DFT-LDA predicts that half-Heusler NbIrGe has a Poisson's ratio (Hill average) of 0.331, a longitudinal speed of sound in a polycrystal of 5.338 km/s, a transverse speed of sound in a polycrystal of 2.682 km/s and an elastic Debye temperature of 346.9 K. DFT (PBEsol) predicts that FeSi (space group Pm-3m) has a Poisson's ratio (Hill average) of 0.294, a longitudinal speed of sound in a polycrystal of 7.888 km/s, a transverse speed of sound in a polycrystal of 4.257 km/s and an elastic Debye temperature of 652.1 K. Measurements on FeSi (epsilon, P213) find a Debye temperature of 494 K (from Mössbauer f-factor, 300-850 K, Mössbauer spectroscopy). DFT (PBEsol) predicts that LiHfRhSn (space group F-43m) has a Poisson's ratio (Hill average) of 0.277, a longitudinal speed of sound in a polycrystal of 4.817 km/s, a transverse speed of sound in a polycrystal of 2.677 km/s and an elastic Debye temperature of 351.4 K. DFT (PBEsol) predicts that MnCoIrSn (space group Pmmm) has a Poisson's ratio (Hill average) of 0.336, a longitudinal speed of sound in a polycrystal of 4.828 km/s, a transverse speed of sound in a polycrystal of 2.400 km/s and an elastic Debye temperature of 331.2 K. DFT (PBEsol) gives La2AgCu (space group Amm2) a Poisson's ratio (Hill average) of 0.395, a longitudinal speed of sound in a polycrystal of 3.059 km/s, a transverse speed of sound in a polycrystal of 1.273 km/s and an elastic Debye temperature of 145.6 K. DFT (PBEsol) predicts that TaWMo2 (space group Cmmm) has a Poisson's ratio (Hill average) of 0.307, a longitudinal speed of sound in a polycrystal of 5.454 km/s, a transverse speed of sound in a polycrystal of 2.875 km/s and an elastic Debye temperature of 380.4 K. DFT (PBEsol) gives W2IrNi (space group Pmm2) a Poisson's ratio (Hill average) of 0.298, a longitudinal speed of sound in a polycrystal of 5.344 km/s, a transverse speed of sound in a polycrystal of 2.865 km/s and an elastic Debye temperature of 395.8 K. rVV10 predicts that MnFeSe2 (space group P-4m2) has a Poisson's ratio (Hill average) of 0.300. DFT (PBEsol) predicts that Li2CuP (space group F-43m) has a Poisson's ratio (Hill average) of 0.219, a longitudinal speed of sound in a polycrystal of 6.251 km/s, a transverse speed of sound in a polycrystal of 3.750 km/s and an elastic Debye temperature of 545.1 K. DFT (PBEsol) predicts that Ta3Pd (space group Pm-3n) has a Poisson's ratio (Hill average) of 0.318, a longitudinal speed of sound in a polycrystal of 4.670 km/s, a transverse speed of sound in a polycrystal of 2.414 km/s and an elastic Debye temperature of 313.4 K. DFT (PBEsol) predicts that Ir3In (space group Pm-3m) has a Poisson's ratio (Hill average) of 0.345, a longitudinal speed of sound in a polycrystal of 4.649 km/s, a transverse speed of sound in a polycrystal of 2.259 km/s and an elastic Debye temperature of 304.7 K. BLYP predicts that PdTl2Cl6 (space group Fm-3m) has a Poisson's ratio (Hill average) of 0.335, a longitudinal speed of sound in a polycrystal of 2.134 km/s, a transverse speed of sound in a polycrystal of 1.063 km/s and an elastic Debye temperature of 114.0 K. DFT (PBEsol) gives Ni4InGe3 (space group Im-3m) a Poisson's ratio (Hill average) of 0.423, a longitudinal speed of sound in a polycrystal of 4.464 km/s, a transverse speed of sound in a polycrystal of 1.635 km/s and an elastic Debye temperature of 233.9 K. DFT (PBEsol) gives Mg4SnSiO8 (space group F-43m) a Poisson's ratio (Hill average) of 0.283, a longitudinal speed of sound in a polycrystal of 7.908 km/s, a transverse speed of sound in a polycrystal of 4.353 km/s and an elastic Debye temperature of 661.1 K. PBEsol+U gives ZnTiF6 (space group Fm-3m) a Poisson's ratio (Hill average) of 0.340, a longitudinal speed of sound in a polycrystal of 6.929 km/s, a transverse speed of sound in a polycrystal of 3.409 km/s and an elastic Debye temperature of 466.3 K. DFT-LDA predicts that Cs2SiH6 (space group Fm-3m) has a Poisson's ratio (Hill average) of 0.305, a longitudinal speed of sound in a polycrystal of 3.189 km/s, a transverse speed of sound in a polycrystal of 1.688 km/s and an elastic Debye temperature of 226.9 K. DFT (PBEsol) predicts that LaInSiSn (space group Pmmm) has a Poisson's ratio (Hill average) of 0.270, a longitudinal speed of sound in a polycrystal of 4.122 km/s, a transverse speed of sound in a polycrystal of 2.313 km/s and an elastic Debye temperature of 266.0 K. HSEsol+SOC predicts that Zr3TiO (space group Pm-3m) has a Poisson's ratio (Hill average) of 0.249, a longitudinal speed of sound in a polycrystal of 6.474 km/s, a transverse speed of sound in a polycrystal of 3.742 km/s and an elastic Debye temperature of 477.3 K. DFT (PBEsol) gives CoRu3Pd4Si4 (space group I-42m) a Poisson's ratio (Hill average) of 0.408, a longitudinal speed of sound in a polycrystal of 5.295 km/s, a transverse speed of sound in a polycrystal of 2.084 km/s and an elastic Debye temperature of 293.3 K. HSE06 hybrid DFT gives TiMo3CN3 (space group Pm-3m) a Poisson's ratio (Hill average) of 0.319, a longitudinal speed of sound in a polycrystal of 8.212 km/s, a transverse speed of sound in a polycrystal of 4.236 km/s and an elastic Debye temperature of 660.4 K. HSE12s gives Sc6TaSbO2 (space group Fm-3m) a Poisson's ratio (Hill average) of 0.348, a longitudinal speed of sound in a polycrystal of 5.266 km/s, a transverse speed of sound in a polycrystal of 2.542 km/s and an elastic Debye temperature of 327.8 K. DFT (PBEsol) gives MgTiCu4 (space group F-43m) a Poisson's ratio (Hill average) of 0.293, a longitudinal speed of sound in a polycrystal of 5.663 km/s, a transverse speed of sound in a polycrystal of 3.066 km/s and an elastic Debye temperature of 429.3 K. PET-OMAD-S (machine-learned potential) gives CuIn2 (space group Fm-3m) a Poisson's ratio (Hill average) of 0.325, a longitudinal speed of sound in a polycrystal of 3.571 km/s, a transverse speed of sound in a polycrystal of 1.817 km/s and an elastic Debye temperature of 222.1 K. HSE06 hybrid DFT predicts that Ni4GaGe3 (space group Im-3m) has a Poisson's ratio (Hill average) of 0.440, a longitudinal speed of sound in a polycrystal of 4.557 km/s, a transverse speed of sound in a polycrystal of 1.497 km/s and an elastic Debye temperature of 219.8 K.